Task: estimate the GGA-PBEsol result for the (11-20) surface of Sc2Pd3Sn2 (R3m) (6.8 Å film).
Answer: calculated band gap 0.00 eV

Task: estimate the r2SCAN meta-GGA result for a Mg atom occupying a Cr lattice site (site 1 of 2) in ScVCr2O6 (R3, rhombohedral) (1 in 8) (remark: doubtful).
Answer: substitution energy -0.97 eV

Task: estimate the WC result for CrNi2Rh (P4/mmm).
Answer: net moment 0.38 μB per atom

Task: estimate the r²SCAN+SOC result for a P atom occupying a Se lattice site (site 3 of 3) in Pb4SnS2Se3 (R3m, rhombohedral) (1 in 12) (remark: doubtful: it includes the strain energy of another functional's geometry).
Answer: substitution energy 1.49 eV

Q: What does N12 give for a (100) slab of Sc4RuCo (I422, tetragonal) (9.4 Å film)?
A: The work function is 2.31 eV.

Task: estimate the r2SCAN meta-GGA result for a Ga atom occupying a Li lattice site in ferroelectric LiTaO3 (R3c, rhombohedral) (1 in 8).
Answer: lattice constant a 5.151 Å, lattice constant c 13.88 Å, mean distance from the doped site to its 6 nearest neighbours 2.030 Å and change in volume per atom 1.178 %

Q: What does HSE06 hybrid DFT give for a (100) slab of NbPd7 (I4/mmm, tetragonal) (3.9 Å film)?
A: The calculated band gap is 0.00 eV.

Q: What does GGA-PBEsol give for a neutral Al-on-Ge antisite defect in C38-type MnAlGe (24-atom cell, from the pure elements)?
A: The defect formation energy is 0.23 eV.